{"compound": "Sc2In2N", "space_group": "R-3m", "method": "anisotropic Eliashberg theory in r2SCAN", "r2SCAN superconducting critical temperature from the anisotropic Eliashberg equations with any spin–orbit coupling (SOC) correction applied [K]": 1.2}
{"compound": "ScNi", "space_group": "Pm-3m", "method": "DFT (r2SCAN)", "density ρ [g/cc]": 5.51, "energy above the convex hull of competing phases [meV/atom]": -50, "total DOS at the Fermi energy [per eV per atom]": 0.65}
{"compound": "hexagonal Pd2SbPo", "space_group": "P-6m2", "method": "r2SCAN+rVV10", "principal plasma energy ratio ħω_p,mid/ħω_p,max": 1, "solar absorption efficiency of a flat surface [%]": 27, "visible light transmittance of a film 10 nm thick [%]": 29, "negative of the ratio of the real to the imaginary part of the permittivity at 633 nm": 0.95, "reflectance (633 nm) [%]": 72, "difference in %R between polarizations (λ = 633 nm) [points]": 6}
{"compound": "orthorhombic NaLiTe", "space_group": "Pnma", "method": "DFT (r2SCAN)", "shear modulus [GPa]": 17, "elastic modulus (E) [GPa]": 42}
{"compound": "ZrTi7N8", "space_group": "Fm-3m", "method": "DFT (r2SCAN)", "bulk modulus B0 [GPa]": 290}
{"compound": "orthorhombic KCuZrS3", "space_group": "Cmcm", "method": "AMSET (on r2SCAN's bands)", "electron mobility in the photodiode [cm2/V·s]": 8.8, "μp in the photodiode [cm2/V·s]": 16.0}
{"compound": "monoclinic ordered Sc0.25Al0.75N", "space_group": "Cm", "system": "(010) surface", "method": "DFT (r2SCAN)", "ionization potential [eV]": 5.01}
{"compound": "tetragonal Na2CaP4O12", "space_group": "P4/nbm", "system": "gap: HSE06, wavelength: 589, thickness: 500", "method": "r2SCAN with independent particles and HSE06's gap, at long wavelengths", "n(0) (IPA)": 1.57, "independent-particle birefringence Δn in the long-wavelength limit": 0.014}
{"compound": "Na2Sc(CO3)(PO4)", "space_group": "P21/m", "method": "PBE0", "formation enthalpy [eV atom⁻¹]": -2.45}
{"compound": "tetragonal AgZn2InTe4", "space_group": "I-4", "method": "r2SCAN with independent particles and HSE06's gap", "polarization anisotropy of the absorption onset [eV]": 0.02, "IPA optical dielectric constant": 8.07, "theoretical maximum solar cell efficiency for a film 500 nm thick [%]": 30.1, "absorption coefficient at 589 nm [per μm]": 4.87}
{"compound": "monoclinic CuCd2GaS4", "space_group": "Cm", "method": "DFT (r2SCAN)", "IR intensity of the strongest mode [km/mol per formula unit]": 348, "volume-normalised total infrared band strength [km/mol per Å³]": 10.89, "fraction of the total IR intensity in the strongest line [%]": 18, "maximum zone-center phonon frequency without the nonanalytic correction [cm⁻¹]": 343}
{"compound": "orthorhombic Cu2GeTe2S", "space_group": "Cmc21", "method": "DFT (r2SCAN)", "density ρ [g/cc]": 5.67, "energy above the convex hull of competing phases [meV/atom]": 71, "crystal binding energy relative to isolated atoms [eV atom⁻¹]": 3.35}
{"compound": "rhombohedral Tb2H4Se", "space_group": "R-3m", "method": "PBEsol, with HSE06's band energies", "magnitude of the Seebeck coefficient at an electron concentration of 10¹⁸ cm⁻³ in that model [μV K⁻¹]": 490, "m*_DOS (electrons, HSE06 bands) [m_0]": 1.85}
{"compound": "tetragonal Sc3S4", "space_group": "I4/mmm", "method": "DFT (r2SCAN)", "average volume per atom [Å^3/atom]": 19.7}
{"compound": "orthorhombic CaZn2O3", "space_group": "Cmc21", "system": "(100) surface", "method": "DFT (r2SCAN)", "surface energy γ [J m-2]": 1.07}
{"compound": "monoclinic ordered MgGe0.5Si0.5N2", "space_group": "Pc", "system": "temperature: 600, bands: hse06, carriers: electrons, doping: 19", "method": "strained cells' levels (r2SCAN, without spin-orbit coupling)", "conduction-band deformation potential [eV]": 5.6}